[r2SCAN] O vacancy near the interface between amorphous Al2O3 and bixbyite In2O3(001), Al2O3 on top, 2.4 Å into the bixbyite In2O3 from interface 1, total charge 0, reaction: the O vacancy + H2 → 2 H on its cations (remark: one path at one site in one model; the products have a lower arrangement; not checked against measurements): energy of the final state relative to the neutral site alone and H2 in the gas = 0.54 eV
[transition-state theory on r2SCAN+rVV10] clean TiN(100), reaction MoF6 → MoF5* + F* at a full inhibitor layer of aniline (bound by aniline → C6H6N* + ½ H2; 4.5 per nm²), 1.78 nm² cell, gas at 10 Pa (remark: not checked against measurements; from a constrained structure, not a true saddle; the rate leaves out the wait in a deeper state, so may be far too fast; the top may be a constrained point on the way into the layer; with estimated vibrations): log10 of the reverse rate constant in s⁻¹ (400 °C) = -7.1, log10 of the reaction probability per collision (400 °C) = -6.9
[HSE06 ΔSCF on r2SCAN+rVV10 geometries] hydroxyl-terminated hexagonal La2O3(0001) with a surface OH density of 10.0 nm⁻², N atom (in C9H17N2Zr; bonded to 2 C and Zr; accepting an H bond from O; one of 2 alike) of the adsorbed product of the step O-H* + ZrCp(NMe2)3 → O-Zr(C5H5)(NMe2)2* + HNMe2, coverage 0.83 per nm² (remark: its lab check passed, but had no case like this; one of several forms of this termination; the surface is metastable, as it has a lower form; the product may have lower forms; a little less sure, as it converged slowly): core-level N 1s binding energy (from the vacuum level of the adsorbate-free surface, calibrated to one measured line) = 401.11 eV
[harmonic transition-state theory on r2SCAN+rVV10//rev-vdW-DF2] the reaction CCCCC* → CCCC* + C* on Ir(111) (remark: the same calculation in rev-vdW-DF2 missed its lab check on barriers): log10 of the forward rate constant in s⁻¹ (200 °C) = 0.6, log10 of the forward rate constant in s⁻¹ (300 °C) = 2.7, log10 of the forward rate constant in s⁻¹ (400 °C) = 4.1, log10 of the backward rate constant in s⁻¹ (300 °C, per site at unit coverages) = 0.3